crystal  symmetry  case  functional  remark  result
tetragonal AgMg2AlSe4  I-42m  Ag_Mg defect, in the growth regime where the defect forms most readily  r2SCAN+rVV10 with HSE06 band edges  -  defect formation energy ΔHD,q (q = 0, EF = EV) 0.72 eV; defect formation energy ΔHD,q (q = -1, EF = EV) 1.72 eV
hexagonal SrAs  P-62m  O_As defect, 4h (1/3, 2/3, z) site with z = 0.21, growth conditions minimizing the defect formation energy  r2SCAN+rVV10 with HSE06 band edges  further charges may be stable  defect formation energy ΔHD,q (q = +1, EF = EV) 2.11 eV; defect formation energy ΔHD,q (q = 0, EF = EV) 2.07 eV; defect formation energy ΔHD,q (q = -1, EF = EV) 2.22 eV
rhombohedral SrCa8As6  R-3  V_Sr defect  r2SCAN+rVV10 with HSE06 band edges  -  (0/−1) thermodynamic transition level above the valence band edge 0.04 eV; (0/−1) thermodynamic transition level below the conduction band edge 2.01 eV; (−1/−2) thermodynamic transition level above the valence band edge 0.16 eV; (−1/−2) thermodynamic transition level below the conduction band edge 1.89 eV
tetragonal ordered NbW0.25Mo0.75(001) surface  P4/mmm  outermost layer Mo, subsurface Nb and W  r²SCAN  -  workfunction 3.76 eV
tetragonal BeO  P4_2/mnm  S_O defect  r2SCAN with HSE06 band edges  -  (+3/+1) thermodynamic transition level above the valence band edge 0.86 eV; (+3/+1) thermodynamic transition level below the conduction band edge 8.28 eV; (+1/0) thermodynamic transition level above the valence band edge 1.83 eV; (+1/0) thermodynamic transition level below the conduction band edge 7.31 eV
tetragonal BeAl2SiN4  I-42m  V_Si defect  r2SCAN with HSE06 band edges  -  (+4/+3) thermodynamic transition level above the valence band edge 0.99 eV; (+4/+3) thermodynamic transition level below the conduction band edge 3.70 eV; (+3/+2) thermodynamic transition level above the valence band edge 1.19 eV; (+3/+2) thermodynamic transition level below the conduction band edge 3.50 eV; (−1/−2) thermodynamic transition level above the valence band edge 3.34 eV; (−1/−2) thermodynamic transition level below the conduction band edge 1.35 eV
monoclinic Sr2MnWO6(010) surface  P2_1/c  outermost layer O, subsurface O  r2SCAN+U  -  Mn magnetic moment (topmost sites, within atomic spheres) 3.97 Bohr magnetons
monoclinic SnSe5  C2/m  -  r2SCAN+rVV10  -  monolayer electron affinity χ 5.14 eV; layer thickness between outermost atomic planes 3.17 Å; interlayer distance in the bulk crystal 6.20 Å; closest atomic contact between neighboring layers 3.71 Å
tetragonal Ba3Zr2Se7(001) surface  I4/mmm  outermost layer Se, subsurface Ba  r2SCAN+rVV10  -  unoccupied surface-state depth (Ec − Ess) 0.17 eV; directionally averaged tensile surface stress 0.5 N/m
rhombohedral NaAsF6(01-12) surface  -  outermost layer F, subsurface 2 F  r²SCAN  -  surface formation energy 0.14 J/m^2
rhombohedral Au3SbS3  R3c  N_S defect, in the growth regime where the defect forms most readily  r2SCAN with HSE06 band edges  -  defect formation energy ΔHD,q (q = +1, EF = EV) 3.82 eV; defect formation energy ΔHD,q (q = 0, EF = EV) 3.40 eV; defect formation energy ΔHD,q (q = -1, EF = EV) 4.23 eV; defect formation energy ΔHD,q (q = -3, EF = EV) 8.54 eV
ZnAl0.25Ga1.75O4  Fd-3m  random alloy  HSE06  -  theoretical VBM–CBM gap 4.55 eV
CaRh2In2  P4/mbm  (110) surface, ending in half a plane of Ca over RhIn  r²SCAN  -  shift of the outer Ca atoms toward the vacuum, relative to the slab midplane -0.14 Å
monoclinic BiScCl6  C2  -  r2SCAN+rVV10  -  exfoliation energy 10.2 meV Å⁻²; energy of exfoliation 49 meV per atom; ionisation energy of the monolayer 7.98 eV; monolayer electron affinity χ 3.86 eV
Si  -  C_i–Zn_Si pair  HSE06  Zn_Si–C_i(+1) can rearrange into a lower defect; Zn_Si–C_i(+1) has rearranged away from the named sites; the host may rearrange around Zn_Si–C_i(+1); Zn_Si–C_i can rearrange into a lower defect; shallow levels aren't counted  highest stable q 1 e
zinc blende BN  -  Mg_B–C_N pair  r²SCAN  -  (0/−1) thermodynamic transition level above the valence band edge 1.13 eV; (−1/−2) thermodynamic transition level above the valence band edge 3.53 eV